First-principles data

According to HSE06 hybrid DFT, Sr7Ag24BeF48 (P1) has a calculated energy gap of 0.4 eV. At the r²SCAN+rVV10 level, LiCuSiS3 (Cc) shows a D_calc of 2.99 g cm⁻³, a formation energy ΔE_cp relative to the most competing phases of 11 meV per atom and a cohesive energy of the solid of 4.17 eV per atom. According to HSE06 hybrid DFT, Sr6Mn2TiGe3O18 (P3m1) has a calculated energy gap of 2.2 eV. According to r²SCAN+rVV10, the (201) surface of CdBeTe2 (P41212) has an E_surf of 0.4 J m-2.